DFT results

(010)-oriented BaCu₂HfSe₄ surface (I222), film thickness 11.5 Å | MACE-MPA-0 (machine-learned potential) | γ_surf: 0.13 J/m^2
Sc₇Te (Cmcm), Br at the Te position, site fraction 1/4 | GGA-PBEsol (remark: doubtful: it relaxed to a cell whose proportions differ from the given one's by over 8%) | substitution energy E_sub: 0.48 eV
BaInBi₄ (F4̄3m) | r²SCAN | unit-cell parameter a: 9.454 Å
(100)-oriented Cs₂TlSb surface (Imm2), film thickness 6.9 Å | r²SCAN+D3(BJ)-ATM+SOC (remark: doubtful: it includes the strain energy of another functional's geometry) | γ_surf: 0.34 J/m^2